Calculated properties

r2SCAN+rVV10 gives a neutral Ge vacancy (site 1 of 2) in GeSi2C2Sn in P3m1 (48-atom cell) a density of states within about 0.4 eV of the Fermi level of 0.090 states/eV per atom.

DFT (LDA) gives indium substituting for germanium (5-fold site) in LaIrGe3 in I4mm, No. 107 (1/15 substitution) a density of states within about 0.4 eV of the Fermi level of 0.337 states/eV per atom.

DFT (r2SCAN) gives zinc substituting for lithium in LiAlPI in R3m, No. 160 (25% Zn substitution) a density of states within about 0.4 eV of the Fermi level of 0.227 states/eV per atom.

DFT-PBEsol gives rocksalt titanium nitride in Fm-3m, No. 225 a density of states within about 0.4 eV of the Fermi level of 0.410 states/eV per atom.

BLYP predicts that rocksalt tantalum carbide has a density of states within about 0.4 eV of the Fermi level of 0.327 states/eV per atom.

DFT-PBE predicts that HfZrN2 in P4/mmm has a density of states within about 0.4 eV of the Fermi level of 0.312 states/eV per atom.

DFT (LDA) gives zirconium substituting for scandium in hexagonal Laves phase ScOs2 (25% Zr substitution) a density of states within about 0.4 eV of the Fermi level of 0.923 states/eV per atom.

DFT (LDA) predicts that gallium substituting for germanium (site 2 of 5) in ordered Ge1.25Si0.75C in Pm, No. 6 (20% Ga substitution) has a density of states within about 0.4 eV of the Fermi level of 0.100 states/eV per atom.

DFT-PBEsol predicts that zirconium substituting for titanium in TiWCN in P3m1, No. 156 (25% Zr substitution) has a density of states within about 0.4 eV of the Fermi level of 0.469 states/eV per atom, a largest spin moment on one atom of 0.012 μB and a spin polarisation near the Fermi level of -0.85 %.

DFT (LDA) predicts that Ti4C3N in R-3m, No. 166 has a density of states within about 0.4 eV of the Fermi level of 0.219 states/eV per atom.

DFT-PBE predicts that a neutral copper vacancy in RuCuAl4 in R-3m, No. 166 (24-atom simulation cell) has a density of states within about 0.4 eV of the Fermi level of 0.402 states/eV per atom.

DFT-PBE predicts that CoCuInSb in Pmn21, No. 31 has a density of states within about 0.4 eV of the Fermi level of 0.618 states/eV per atom.

DFT-PBEsol gives a neutral platinum vacancy in PtNi2 in Immm, No. 71 (27-atom simulation cell) a density of states within about 0.4 eV of the Fermi level of 1.439 states/eV per atom, a spin polarisation near the Fermi level of -54.85 %, a net spin moment of the cell of 16.24 μB and a largest spin moment on one atom of 0.803 μB.

DFT-PBE gives molybdenum substituting for tantalum in C15 TaCo2 in Fd-3m, No. 227 (12.5% Mo substitution) a density of states within about 0.4 eV of the Fermi level of 1.492 states/eV per atom, a spin polarisation near the Fermi level of -11.26 % and a largest spin moment on one atom of 0.367 μB.

DFT-PBE predicts that Mg3Pt2Al in Fd-3m, No. 227 has a density of states within about 0.4 eV of the Fermi level of 0.373 states/eV per atom.

DFT-PBEsol gives TiV2MoO8 in P-1, No. 2 a density of states within about 0.4 eV of the Fermi level of 0.541 states/eV per atom, a spin polarisation near the Fermi level of 46.41 % and a largest spin moment on one atom of 0.974 μB.

DFT (r2SCAN) predicts that a neutral germanium vacancy in ordered Si0.5Ge0.5 in C2/c, No. 15 (32-atom simulation cell) has a density of states within about 0.4 eV of the Fermi level of 0.179 states/eV per atom.

DFT-PBEsol gives hcp aluminum a density of states within about 0.4 eV of the Fermi level of 0.391 states/eV per atom.

r2SCAN+rVV10 gives a neutral silicon vacancy in nickel monosilicide in Pmmn, No. 59 (32-atom simulation cell) a density of states within about 0.4 eV of the Fermi level of 0.209 states/eV per atom.

DFT (r2SCAN) gives TiHfCN in P4mm a density of states within about 0.4 eV of the Fermi level of 0.255 states/eV per atom.

RPBE predicts that MgSi in P-1, No. 2 has a density of states within about 0.4 eV of the Fermi level of 0.288 states/eV per atom.

DFT (r2SCAN) predicts that lead substituting for titanium (next to 6 C) in Ti2CN in R-3m, No. 166 (25% Pb substitution) has a density of states within about 0.4 eV of the Fermi level of 0.123 states/eV per atom.

DFT-PBEsol predicts that a neutral nickel vacancy in L10 NiFe (32-atom simulation cell) has a density of states within about 0.4 eV of the Fermi level of 0.861 states/eV per atom, a spin polarisation near the Fermi level of -30.39 %, a net spin moment of the cell of 50.52 μB and a largest spin moment on one atom of 2.592 μB.

DFT-PBEsol predicts that Ca substituting for La in rock-salt LaSb in Fm-3m (1 in 16) (remark: doubtful) has a density of states within about 0.4 eV of the Fermi level of 0.253 states/eV per atom.

WC predicts that LaAu2Si2 in I4/mmm, No. 139 has a density of states within about 0.4 eV of the Fermi level of 0.282 states/eV per atom.

DFT (r2SCAN) gives a neutral titanium vacancy (next to 2 C and 4 N) in Ti6CN5 in P-1, No. 2 (24-atom simulation cell) a density of states within about 0.4 eV of the Fermi level of 0.315 states/eV per atom.

DFT-PBEsol gives cobalt substituting for manganese in MnFe2NiB2 in Fmm2, No. 42 (1/6 substitution) a density of states within about 0.4 eV of the Fermi level of 0.777 states/eV per atom, a spin polarisation near the Fermi level of -3.41 %, a net spin moment of the cell of 32.2 μB and a largest spin moment on one atom of 1.974 μB.

DFT-PBE gives O substituting for N in HfNbCN in P3m1 (1 in 9) a density of states within about 0.4 eV of the Fermi level of 0.217 states/eV per atom.

DFT-PBE predicts that a neutral oxygen vacancy (next to 2 Nb) in Sr2TiNbO6 in P4/mmm, No. 123 (30-atom simulation cell) has a density of states within about 0.4 eV of the Fermi level of 0.265 states/eV per atom.

DFT-PBEsol gives Pb3CdSn2Te6 in Cmmm a density of states within about 0.4 eV of the Fermi level of 0.116 states/eV per atom.

DFT-PBEsol predicts that a neutral C-on-Al antisite (site 3 of 4) in Al8BC5 in R-3m (42-atom cell) (remark: doubtful) has a density of states within about 0.4 eV of the Fermi level of 0.113 states/eV per atom.

vdW-DF predicts that a neutral gold-on-tin antisite defect (site 2 of 2) in PtAuSn8 in C2, No. 5 (30-atom simulation cell) has a density of states within about 0.4 eV of the Fermi level of 0.417 states/eV per atom.